Simulation summary

Sr2(CN2)Cl2 (C2/m); r²SCAN; root-mean-square displacement of Sr along one axis at 298 K: 0.104 Å; root-mean-square displacement of C along one axis at 298 K: 0.099 Å; root-mean-square displacement of N along one axis at 298 K: 0.110 Å; root-mean-square displacement of Cl along one axis at 298 K: 0.121 Å
rock-salt TmN; r²SCAN; root-mean-square displacement of Tm along one axis at 298 K: 0.056 Å; root-mean-square displacement of N along one axis at 298 K: 0.066 Å
CaCrF5 (C2/c); r²SCAN+U; root-mean-square displacement of Ca along one axis at 298 K: 0.084 Å; root-mean-square displacement of Cr along one axis at 298 K: 0.074 Å; root-mean-square displacement of F along one axis at 298 K: 0.138 Å
YbGa2 (P63/mmc); r²SCAN; root-mean-square displacement of Yb along one axis at 298 K: 0.089 Å; root-mean-square displacement of Ga along one axis at 298 K: 0.091 Å
cubic palladium selenide (PdSe2) (#205); r²SCAN; root-mean-square displacement of Pd along one axis at 298 K: 0.095 Å; root-mean-square displacement of Se along one axis at 298 K: 0.095 Å
3R-TaSe2; r²SCAN+rVV10; root-mean-square displacement of Ta along one axis at 298 K: 0.081 Å; root-mean-square displacement of Se along one axis at 298 K: 0.084 Å
rhombohedral calcium bismuth oxide (CaBiO3) (#146); r²SCAN; root-mean-square displacement of Ca along one axis at 298 K: 0.084 Å; root-mean-square displacement of Bi along one axis at 298 K: 0.074 Å; root-mean-square displacement of O along one axis at 298 K: 0.096 Å
Fe5B2 (Cmmm); r²SCAN; root-mean-square displacement of Fe along one axis at 298 K: 0.058 Å; root-mean-square displacement of B along one axis at 298 K: 0.064 Å